Calculated properties

[DFT (PBEsol)] Hf5NbAl2C4 (P3m1), neutral C interstitial, 36-atom cell, from the pure elements: ΔE_f = 0.64 eV
[SevenNet-l3i5 (machine-learned potential)] FeRuPd2Ni4B4 (Amm2): highest Gamma-point phonon wavenumber of the calculated cell = 547.4 1/cm, mixing energy relative to FePdNi2B2 and RuPdNi2B2 in the Fmm2 structure = -3.419 meV/atom